Simulation summary

With r²SCAN+U, we obtain for orthorhombic GeMnNiO₄ in Imma a calculated lowest direct bandgap of 1.45 eV. With r²SCAN+rVV10, we obtain for rhombohedral Ag₃Bi₂Rb₃ in R3̄m a bulk modulus B0 of 20 GPa. With GW (G₀W₀@HSE06), we obtain for orthorhombic AuKS in Cmcm a calculated band gap Eg of 3.86 eV. Calculations on tetragonal Ba₂FN in I4₁/amd with HSE06 yield a calculated band gap Eg of 1.16 eV. Calculations on monoclinic Hg₂I₂Te in P2₁ with HSE06 yield a net magnetic moment μ of 0.00 Bohr magnetons per atom. With Boltzmann equation in PET-MAD (on a structure that the potential relaxed and DFT didn't), we obtain for rhombohedral Ba₃KSbSn in R3m (temperature: 300) a MLIP-BTE ⟨κ_lat⟩ at 300 K of 1.50 W/m·K, a maximum directional lattice thermal conductivity κ_lat at T = 300 K (BTE with MLIP force constants) of 1.60 W/m·K, a smallest principal value of the MLIP-based BTE lattice thermal conductivity tensor at 300 K of 1.40 W/m·K, a κL anisotropy (max/min) at 300 K from the phonon BTE with an ML potential of 1.15, an average isotopically pure lattice thermal conductivity at 300 K (BTE, machine-learning potential) of 1.50 W/m·K and a phonon ⟨Γ/ω⟩ at 300 K (MLIP, BTE) of 2.1 %. With r2SCAN, we obtain for trigonal ILiMnO₆ in P312 a density of 4.72 g/cm³ and a cohesive energy of 3.78 eV atom⁻¹. Calculations on triclinic Ge₅Rb₂S₁₁ in P1 with r²SCAN+rVV10 yield a calculated band gap Eg of 2.24 eV.